Computed values

* Li2InGaSe4 (space group I-4), neutral In vacancy, 40-atom cell, from the pure elements: AM05 (remark: doubtful: it includes the strain energy of another functional's geometry) defect formation energy 4.47 eV
* TiNbZnSn (space group Pmmm, no. 47), neutral tin vacancy (VSn), 32-atom cell, μ_i = μ_i(pure element): DFT-PBEsol defect formation energy 2.91 eV
* BaTeI (space group C2/m, no. 12), neutral iodine vacancy (VI), 30-atom cell, μ_i = μ_i(pure element): DFT-r2SCAN defect formation energy 2.92 eV
* Mg14CrGa (space group P-6m2), neutral H interstitial, 32-atom cell, from the pure elements: DFT-HSE06 (remark: doubtful: it includes the strain energy of another functional's geometry) defect formation energy 0.21 eV
* RhAl6Ge2 (space group P31m, no. 157), neutral aluminum vacancy (VAl) (11-fold site), 54-atom cell, μ_i = μ_i(pure element): DFT-r2SCAN (remark: doubtful) defect formation energy 0.32 eV
* Rh4Cu2B3 (space group Amm2), neutral Rh vacancy (site 2 of 4), 36-atom cell, from the pure elements: MACE-MPA-0 (machine-learned potential) defect formation energy 2.11 eV
* Hf2Pt3Ni3 (space group P6_3/mmc, no. 194), neutral platinum vacancy (VPt), 48-atom cell, μ_i = μ_i(pure element): DFT-PBEsol defect formation energy 2.58 eV
* MnRh4CuGa2 (space group P4/mmm, no. 123), neutral gallium-on-manganese antisite (GaMn), 32-atom cell, μ_i = μ_i(pure element): DFT-PBEsol (remark: not the ground state) defect formation energy -1.19 eV